Simulation summary

At the transition-state theory on HSE06-D3(BJ)//r2SCAN+rVV10 with a ωB97M-V cluster correction level, the etch step (*C)3Si(OH) + HCl(g) → (*C)2SiCl(OH) + *CH (HCl breaking the Si-C back bond) on 4H-SiC(0001) slab with one OH adsorbed on each top-layer Si atom (periodic slab with a lateral area of 0.98 nm²) (remark: r2SCAN+rVV10 missed its lab check on barriers; on the hexagonally stacked one of this polytype's two terraces) shows a base-10 logarithm of the reaction rate in s⁻¹ per unoccupied site, starting from the gaseous reactant at 1 Torr and 25 °C of -61.3, a base-10 logarithm of the reaction rate in s⁻¹ per unoccupied site, starting from the gaseous reactant at 1 Torr and 250 °C of -34.1, a base-10 logarithm of the reaction rate in s⁻¹ per unoccupied site, starting from the gaseous reactant at 1 Torr and 600 °C of -19.6, a log₁₀[k(25 °C)/s⁻¹] for reaction from the adsorbed complex of -56.2, a log₁₀[k(250 °C)/s⁻¹] for reaction from the adsorbed complex of -27.1 and a log₁₀[k(600 °C)/s⁻¹] for reaction from the adsorbed complex of -11.6.

At the transition-state theory on RPBE//r2SCAN+rVV10 level, the etch step (*O)3Si(OH) + HBr(g) → (*O)3SiBr + H2O(g) (HBr replacing OH) on amorphous SiO2 with an OH coverage of 4.1 nm⁻² (at one SiO₄ unit with initial-state Si–O distances of 1.59, 1.61, 1.64 and 1.65 Å, lateral cell area 1.45 nm²) (remark: r2SCAN+rVV10 missed its lab check on barriers; a lower path may exist; one patch of a glass that a learned potential made; one site of one small amorphous model; the surface is metastable, as it has a lower form) shows a log10 of the rate per vacant site in s⁻¹ for barrier crossing from the gas phase, 1 Torr and 25 °C of -21.9, a log10 of the rate per vacant site in s⁻¹ for barrier crossing from the gas phase, 1 Torr and 250 °C of -11.3 and a log10 of the rate per vacant site in s⁻¹ for barrier crossing from the gas phase, 1 Torr and 600 °C of -5.6.

According to transition-state theory on HSE06-D3(BJ)//r2SCAN+rVV10, the etch step (*Ge)2(*GeH)GeH + H2O(g) → (*Ge)2GeH(OH) + *GeH2 (H2O breaking the Ge-Ge dimer bond) on Ge(100)(2×1) with two H atoms per dimer (one on each Ge) (periodic slab with a lateral area of 1.28 nm²) (remark: r2SCAN+rVV10 missed its lab check on barriers) has a base-10 logarithm of the reaction rate in s⁻¹ per unoccupied site, starting from the gaseous reactant at 1 Torr and 25 °C of -17.2, a base-10 logarithm of the reaction rate in s⁻¹ per unoccupied site, starting from the gaseous reactant at 1 Torr and 250 °C of -8.4, a base-10 logarithm of the reaction rate in s⁻¹ per unoccupied site, starting from the gaseous reactant at 1 Torr and 600 °C of -3.6 and a log₁₀[k(25 °C)/s⁻¹] for reaction from the adsorbed complex of -10.3.

According to transition-state theory on HSE06-D3(BJ)//r2SCAN+rVV10 with a ωB97M-V cluster correction, the etch step H2O2(g) → H2O (near the surface, with no covalent bond to it) + O (on the site's own Si and its neighbour Si), with the surface's Si-Si (the named bond) parted (the first reaction of H2O2 near the Si-Si dimer bond of (*Ge)(*Si)(*SiH)SiH; Ge in place of one of the site's Si neighbours) on Si(100)-(2×1) passivated with one H per dimer atom (two per dimer) (lateral cell area of 1.18 nm²) (remark: r2SCAN+rVV10 missed its lab check on barriers; another bond may react more easily) has a log10 of the rate per vacant site in s⁻¹ for barrier crossing from the gas phase, 1 Torr and 25 °C of -17.0, a log10 of the rate per vacant site in s⁻¹ for barrier crossing from the gas phase, 1 Torr and 250 °C of -8.6, a log10 of the rate per vacant site in s⁻¹ for barrier crossing from the gas phase, 1 Torr and 600 °C of -3.9, a log10 of the rate coefficient in s⁻¹ for crossing the activation barrier from the adsorbed state, 25 °C of -10.2 and a log10 of the rate coefficient in s⁻¹ for crossing the activation barrier from the adsorbed state, 250 °C of -0.7.

According to transition-state theory on RPBE//r2SCAN+rVV10, the reaction SiH3CH3(g) → SiH2CH3* + H* (dissociative adsorption) at two neighbouring rebonded atoms at a step's foot (bare Ge and bare Ge) on H-covered Si(001)-(2×1) with rebonded SB step edges, apart from the reacting sites (4.73 nm² slab cell) (remark: r2SCAN+rVV10 missed its lab check on barriers) has a log₁₀ of the rate of crossing the barrier from the gas, per free site, in s⁻¹, at p = 1 Torr and T = 400 °C of 0.2, a log₁₀ of the rate of crossing the barrier from the gas, per free site, in s⁻¹, at p = 1 Torr and T = 600 °C of 0.7, a log₁₀ of the rate of crossing the barrier from the gas, per free site, in s⁻¹, at p = 1 Torr and T = 800 °C of 1.1 and a log₁₀ of the rate of crossing the barrier from the gas, per free site, in s⁻¹, at p = 1 Torr and T = 1000 °C of 1.3.

According to transition-state theory on r2SCAN+rVV10, the reaction SiH2Cl2(g) → SiH2Cl* + Cl* (dissociative adsorption) at the two atoms of one dimer (bare Si and bare Si) on otherwise H-covered Si0.75Ge0.25(001)-2×1 (2.41 nm² cell) (remark: this method missed its lab check on barriers; one random arrangement of the alloy) has a log₁₀ of the rate of crossing the barrier from the gas, per free site, in s⁻¹, at p = 1 Torr and T = 400 °C of 3.0, a log₁₀ of the rate of crossing the barrier from the gas, per free site, in s⁻¹, at p = 1 Torr and T = 600 °C of 2.7, a log₁₀ of the rate of crossing the barrier from the gas, per free site, in s⁻¹, at p = 1 Torr and T = 800 °C of 2.5, a log₁₀ of the rate of crossing the barrier from the gas, per free site, in s⁻¹, at p = 1 Torr and T = 1000 °C of 2.4, a lg(k/s⁻¹), adsorbed state → TS, at 400 °C of 11.4 and a lg(k/s⁻¹), adsorbed state → TS, at 600 °C of 11.5.

At the transition-state theory on HSE06-D3(BJ)//r2SCAN+rVV10 level, the etch step *AsH + HBr(g) → Br (on 2 Ga) + *AsH-H (HBr splitting its H-Br bond) on GaAs(100)-(2×2), ending in As dimers with one H each (1.28 nm² cell) (remark: not checked against measurements) shows a log10 of the rate per vacant site in s⁻¹ for barrier crossing from the gas phase, 1 Torr and 25 °C of -3.0, a log10 of the rate per vacant site in s⁻¹ for barrier crossing from the gas phase, 1 Torr and 250 °C of -0.4, a log10 of the rate per vacant site in s⁻¹ for barrier crossing from the gas phase, 1 Torr and 600 °C of 1.1, a log10 of the rate coefficient in s⁻¹ for crossing the activation barrier from the adsorbed state, 25 °C of -0.6, a log10 of the rate coefficient in s⁻¹ for crossing the activation barrier from the adsorbed state, 250 °C of 5.1 and a log10 of the rate coefficient in s⁻¹ for crossing the activation barrier from the adsorbed state, 600 °C of 8.2.

At the transition-state theory on r2SCAN+rVV10 level, the reaction N-SiHCl2* + NH3 → N-SiHCl(NH2)* + HCl (co-reactant's ligand exchange; following N-H* + SiHCl3 → N-SiHCl2* + HCl; the grafted Si is bonded to one NH of the surface) on β-phase Si3N4(0001) with surface group densities of 6.0 nm⁻² (NH2) and 6.0 nm⁻² (NH) (1.50 nm² slab cell) (remark: this method missed its lab check on barriers; the products lie above the transition state) shows a log₁₀ of the rate of crossing the barrier from the gas, per free site, in s⁻¹, at p = 1 Torr and T = 100 °C of 2.4, a log₁₀ of the rate of crossing the barrier from the gas, per free site, in s⁻¹, at p = 1 Torr and T = 200 °C of 2.3, a log₁₀ of the rate of crossing the barrier from the gas, per free site, in s⁻¹, at p = 1 Torr and T = 300 °C of 2.3, a log₁₀ of the rate of crossing the barrier from the gas, per free site, in s⁻¹, at p = 1 Torr and T = 400 °C of 2.3, a lg(k/s⁻¹), adsorbed state → TS, at 100 °C of 10.1 and a lg(k/s⁻¹), adsorbed state → TS, at 200 °C of 10.9.